Calculated properties

formula	space group	case	functional	remark	result
InAlBP3	Cm	-	DFT-HSE06	-	calculated direct band gap 1.421 eV
InMg₂SnSr	I4mm, #107	+1.8% shear strain between [110] and [001]	DFT-PBEsol	-	DOS near EF (about ±0.2 eV) 0.264 states/eV per atom; strain energy 0.895 meV/atom; σ_shear 0.577 GPa
cubic pyrochlore Ca₂O₇Ta₂	-	-4.5% uniaxial strain along [111]	DFT (LDA)	-	calculated E_gap 2.28 eV
As₄CdMg₄Zn	Cm, #8	-	rev-vdW-DF2	doubtful: the gap is so narrow that the bands may be inverted	hole effective mass mh* harmonically averaged over directions 0.332 m0
LiRhSbY	F-43m, #216	-	vdW-DF	-	atomic volume 19.2 Å³ per atom
ordered Sc₀.₇₅In₀.₂₅N	I4/mmm, #139	-1% uniaxial strain along [001]	r²SCAN0	-	calculated direct band gap 2.780 eV
GaMg₂Sn	I4/mmm, #139	-	DFT-HSE06	-	C13 35.02 GPa; C33 90.46 GPa; C44 11.04 GPa; Hill-averaged Poisson ratio 0.376; longitudinal wave speed cL in a polycrystal 3.758 km/s; transverse wave speed cT in a polycrystalline solid 1.677 km/s
Zn5S2SeTe2	R3m	-	DFT-r2SCAN	without LO-TO splitting	highest optical phonon frequency at Γ 327 cm-1
AgAl₂AuSe₄	I-4, #82	-	DFT-r2SCAN	-	calculated direct band gap 1.147 eV
AuFe₂Zn	P4/mmm, #123	-	DFT-r2SCAN	-	DOS near EF (about ±0.2 eV) 0.566 states/eV per atom; Fermi-surface average of vF 4.619 10⁵ m/s; spin polarization ratio near the Fermi energy -50.57 %; maximum local spin moment 3.009 μ_B
CoGeMg	P4/nmm, #129	+0.75% biaxial strain in the (001) plane	PET-OMAD-S (machine-learned potential)	without LO-TO splitting	highest optical phonon frequency at Γ 288 cm-1
WRu2In	P4/mmm	-	PET-OMat-S (machine-learned potential)	-	atomic volume 16.1 Å³ per atom
Au₃Cu₅	Cmmm, #65	at 3 GPa	DFT-r2SCAN	-	lattice constant a 7.426 Å; cell parameter along the b axis 7.677 Å; c-axis lattice parameter 3.812 Å; D_calc 13.89 g/cm^3; mean nearest-neighbour distance 2.623 Å; minimum first-shell distance around Au 2.593 Å
HfMgSc	P3m1, #156	-	HSE12	without LO-TO splitting	highest optical phonon frequency at Γ 233 cm-1
CsKNa2S2	P4mm	-	DFT-PBEsol	-	electron effective mass 0.29 m0
HgPSb	P3m1, #156	-	HSE06+D3(BJ)	-	calculated E_gap 0.00 eV
CGeSc₂	P6₃/mmc, #194	-	MACE-MPA-0 (machine-learned potential)	-	atomic volume 16.7 Å³ per atom
BaNi₄Si₄Sr₃	I4mm, #107	+0.75% biaxial strain in the (100) plane	optPBE-vdW	-	atomic volume 24.6 Å³ per atom
Hf2SnSSe5	Cm	-	r²SCAN+D3(BJ)	-	wavenumber of the lowest-lying optical phonon at the Brillouin zone centre (negative if imaginary) 46.26 cm-1
GeLi₂PbS₄	I-42m, #121	+2.4% uniaxial strain along [001], other dimensions held	DFT (LDA)	-	calculated direct band gap 2.162 eV
HfPt2Ni	I4/mmm	-	DFT-HSE06	doubtful: it includes the strain energy of another functional's geometry	E_form -0.98 eV per atom
Rh₂Zr	P6₃/mmc, #194	-	SevenNet-0 (machine-learned potential)	-	bulk elastic modulus 178 GPa
V2Ru2Co3Pt	Fmmm	-	DFT-r2SCAN	-	atomic volume 12.2 Å³ per atom
Li₂RuSc₃	P4/mmm, #123	-	DFT-PBEsol	-	DOS near EF (about ±0.4 eV) 0.948 states/eV per atom; spin polarization ratio near the Fermi energy 2.01 %; maximum zone-centre phonon frequency ω_max of the modelled cell 351.5 cm-1; maximum local spin moment 0.093 μ_B
Ge₄IrPt₃Ti₄	P-43m, #215	-	DFT-r2SCAN	-	bulk elastic modulus 169 GPa
Al₂HfIn₂V₂	Imm2, #44	-	DFT-r2SCAN	-	average distance between Al and its 9 nearest neighbours 2.769 Å
Si3C	P3m1	at 3 GPa	DFT-r2SCAN	-	atomic volume 14.4 Å³ per atom
CoNiZr₂	P2₁/m, #11	+1% biaxial strain in the (001) plane, other dimensions held	r²SCAN+rVV10	-	calculated E_gap 0.00 eV
AuCuSnZr	F-43m, #216	-	DFT-HSE06	-	wavenumber of the lowest-lying optical phonon at the Brillouin zone centre (negative if imaginary) 98.99 cm-1
Li5Cd4	P-3m1	on the lattice of Li5In4	DFT-PBEsol	-	ρ(300 K) 13.8 uOhm cm
InAl3N2P2	P3m1	-	HISS	-	calculated E_gap 0.89 eV
CoMn₂Zn	P4mm, #99	-	rev-vdW-DF2	-	calculated E_gap 0.00 eV